Simulation summary

RbNaSiO3 (P21)
functional: r²SCAN+rVV10
E_hull (compound itself excluded from the hull): 11 meV per atom

hexagonal HfBe2 (P63/mmc, no. 194)
functional: r²SCAN+rVV10
E_hull (compound itself excluded from the hull): 0 meV per atom
density of states at the Fermi energy: 0.22 per eV per atom

Na2AlBS4 (C2)
functional: r²SCAN+rVV10
E_hull (compound itself excluded from the hull): 45 meV per atom

cubic CaZn (Pm-3m, no. 221)
functional: r2SCAN
E_hull (compound itself excluded from the hull): 23 meV per atom

Na3Sc(BO3)2 (P21/c)
functional: r2SCAN
E_hull (compound itself excluded from the hull): -14 meV per atom

SrPdAsP (Amm2)
functional: r²SCAN+rVV10
E_hull (compound itself excluded from the hull): 14 meV per atom
density of states at the Fermi energy: 0.16 per eV per atom

tetragonal Cd2GeSe4 (I-4, no. 82)
functional: r²SCAN+rVV10
E_hull (compound itself excluded from the hull): -4 meV per atom

BiAuO3 (Pnma)
functional: r2SCAN
E_hull (compound itself excluded from the hull): 37 meV per atom

trigonal Ti2Re (P-3m1, no. 164)
functional: r2SCAN
E_hull (compound itself excluded from the hull): 4 meV per atom

rhombohedral CuNbCl6 (R3, no. 146)
functional: r²SCAN+D4
E_hull (compound itself excluded from the hull): 6 meV per atom

tetragonal CsRuHgAs (P4/nmm, no. 129)
functional: r2SCAN
E_hull (compound itself excluded from the hull): -5 meV per atom
density of states at the Fermi energy: 0.58 per eV per atom

monoclinic AlNbV2O9 (C2/m, no. 12)
functional: r2SCAN
E_hull (compound itself excluded from the hull): 78 meV per atom

rhombohedral SrCu2In (R-3m, no. 166)
functional: r2SCAN
E_hull (compound itself excluded from the hull): 72 meV per atom
density of states at the Fermi energy: 0.49 per eV per atom

tetragonal CsBaP (P4/nmm, no. 129)
functional: r²SCAN+rVV10
E_hull (compound itself excluded from the hull): 49 meV per atom

trigonal Na3LuSb2F12 (P3, no. 143)
functional: r2SCAN
E_hull (compound itself excluded from the hull): 57 meV per atom
cohesive energy of the solid: 4.34 eV per atom

cubic La(HF2)3 (Pm-3, no. 200)
functional: HSE06
E_hull (compound itself excluded from the hull): 13 meV per atom